Computed values

amorphous HfO2 film surface with an areal OH density of 6.7/nm², reaction C6H9* + H2O → BuCCH + OH* at a full inhibitor layer of 1-hexyne (bound by BuCCH + OH* → C6H9* + H2O; 5.0 per nm²), A = 1.19 nm², P = 10 Pa | transition-state theory on optB88-vdW//r2SCAN+rVV10 (remark: r2SCAN+rVV10 missed its lab check on layers' densities and losses; one patch of a glass that a learned potential made; other bonds change too; the loss may only thin the layer; the reference surface relaxed to a lower form) | log10 of the net rate per site in s⁻¹, ignoring competing reactions (150 °C) 3.5 | log10 of the net rate per site in s⁻¹, ignoring competing reactions (250 °C) 3.0 | log10 of the net rate per site in s⁻¹, ignoring competing reactions (350 °C) 2.7 | log10 of the net rate per site in s⁻¹, ignoring competing reactions (450 °C) 2.5
methylated amorphous SiO2 with 2.8 Si-CH3/nm² and 1.4 OH/nm² (model of SiOCH), reaction CoCp(CO)2 → Co(C5H5)(CO)* + CO (CoCp(CO)2 = dicarbonyl(cyclopentadienyl)cobalt) at a full inhibitor layer of acetic acid (bound by AcOH + OH* → C2H3O2* + H2O; 0.7 per nm²), A = 1.45 nm², P = 10 Pa | transition-state theory on HSE06-D3(BJ)//r2SCAN+rVV10 (remark: not checked against measurements; its electronic state is in doubt; one patch of a glass that a learned potential made; the slab may have a lower form; with estimated vibrations) | log10 of the net rate per site in s⁻¹, ignoring competing reactions (150 °C) -14.2 | log10 of the net rate per site in s⁻¹, ignoring competing reactions (250 °C) -11.6 | log10 of the net rate per site in s⁻¹, ignoring competing reactions (350 °C) -9.8
clean TiN(100), reaction MoCl5 → MoCl4* + Cl* at a full inhibitor layer of 2,2,6,6-tetramethyl-3,5-heptanedione (enol) (bound by Hthd → C11H19O2* + ½ H2; 1.7 per nm²), less one molecule per cell,, A = 1.78 nm², P = 10 Pa | transition-state theory on r2SCAN+rVV10 (remark: not checked against measurements; its electronic state is in doubt; the product can fall back, so it assumes a further step that takes 1 s; with estimated vibrations) | log10 of the net rate per site in s⁻¹, ignoring competing reactions (250 °C) -0.8 | log10 of the net rate per site in s⁻¹, ignoring competing reactions (400 °C) -0.5 | log10 of the net rate per site in s⁻¹, ignoring competing reactions (550 °C) -0.3
(0001) face of ruthenium with atomic oxygen adsorbed in one of every four hcp hollows (2×2 periodicity), reaction MoO2Cl2 → MoO2Cl* + Cl* at a full inhibitor layer of butanethiol (bound by BuSH → C4H9S* + ½ H2; 5.7 per nm²), A = 1.76 nm², P = 10 Pa | transition-state theory on rev-vdW-DF2//r2SCAN+rVV10 (remark: not checked against measurements; from a constrained structure, not a true saddle; the inhibitors move aside, over an unknown barrier; the product can fall back, so it assumes a further step that takes 1 s; the top may be a constrained point on the way into the layer; with estimated vibrations) | log10 of the net rate per site in s⁻¹, ignoring competing reactions (250 °C) -23.9 | log10 of the net rate per site in s⁻¹, ignoring competing reactions (400 °C) -21.5 | log10 of the net rate per site in s⁻¹, ignoring competing reactions (550 °C) -20.0
bare W(110) surface, reaction [C4H9S]* + Si(OH)(OtBu)3 → OH* + [C4H9S]Si(OtBu)3 (Si(OH)(OtBu)3 = tris(tert-butoxy)(hydroxy)silane) at a full inhibitor layer of butanethiol (bound by BuSH → C4H9S* + ½ H2; 6.1 per nm²), less one molecule per cell,, A = 1.48 nm², P = 10 Pa | transition-state theory on r2SCAN+rVV10 (remark: not checked against measurements; a surface atom is drawn up, over an unknown barrier; an inhibitor lifts off the surface, over an unknown barrier; from a constrained structure, not a true saddle; the final products' energy is unknown; the reference layer relaxed to a lower form; with estimated vibrations) | log10 of the net rate per site in s⁻¹, ignoring competing reactions (150 °C) -106.0 | log10 of the net rate per site in s⁻¹, ignoring competing reactions (250 °C) -86.6 | log10 of the net rate per site in s⁻¹, ignoring competing reactions (350 °C) -73.4
bare Cu(111) surface, reaction Ru(tmm)(CO)3 → Ru(CO)3* + tmm* (Ru(tmm)(CO)3 = tricarbonyl(trimethylenemethane)ruthenium) at a full inhibitor layer of p-toluidine (bound by toluidine → C7H8N* + ½ H2; 4.0 per nm²), A = 1.48 nm², P = 10 Pa | transition-state theory on optB88-vdW//r2SCAN+rVV10 (remark: not checked against measurements; a surface atom is drawn up, over an unknown barrier; from a constrained structure, not a true saddle; its electronic state is in doubt; the final products' energy is unknown; with estimated vibrations) | log10 of the net rate per site in s⁻¹, ignoring competing reactions (150 °C) -37.4 | log10 of the net rate per site in s⁻¹, ignoring competing reactions (250 °C) -30.3 | log10 of the net rate per site in s⁻¹, ignoring competing reactions (350 °C) -25.5